First-principles data

At the ωB97M-V//ωB97X-D3(BJ) level, gaseous SnH3(iPr) (name: trihydrido(isopropyl)tin) (remark: the ion is at best metastable) shows a H 1s character of the added electron's orbital in the geometry-optimised anion of 42 %, a Sn 5p character of the added electron's orbital in the geometry-optimised anion of 36 %, a Sn 5s character of the added electron's orbital in the geometry-optimised anion of 15 %, an excess-electron MO fraction outside the free atoms' occupied AO shells (optimized anion) of 8 % and an rms radius of the added electron's orbital at the anion equilibrium geometry of 2.3 Å.
According to ωB97M-V//ωB97X-D3(BJ), gaseous BuPO3H2 (name: butylphosphonic acid) (remark: more diffuse functions might bind the anion more; the ion is at best metastable) has a H 1s character of the added electron's orbital in the geometry-optimised anion of 26 %, an O 2p character of the added electron's orbital in the geometry-optimised anion of 5 %, an excess-electron MO fraction outside the free atoms' occupied AO shells (optimized anion) of 62 % and an rms radius of the added electron's orbital at the anion equilibrium geometry of 3.1 Å.